Computed values

compound, symmetry, case, method, remark, isotropic HFCC of ²⁹Si [MHz], ²⁹Si anisotropic hyperfine parameter b (with A∥ = a + 2b) [MHz]
4H-silicon carbide, No. 186, "platinum replacing silicon (Pt_Si), 4H polytype, charge -2, spin 1, on the hexagonal site of Si, about C3v symmetry, nucleus: Si with 4 C at 1.82 to 1.91 Å, 3.1 Å from the atom with the most spin, mean of 3 alike", hybrid DFT (HSE06), the ground state is unsure; the isotropic part lacks core polarization, 4.58, -0.39